Simulation summary

Within DFT-HSE06, a Si vacancy with 2 N in place of 2 C beside it near the interface of SiO2 on the polar faces of 4H-SiC (in the 4H-SiC, 3.2 Å away from interface 1 with SiO2, Si face (0001)) (remark: one site in one model; shallow levels aren't counted; a broken-symmetry spin state) is found to have an equilibrium charge state for E_F = E_VBM of 4H-SiC of 0.00 e and a q at E_F = E_CBM (4H-SiC) of -2 e.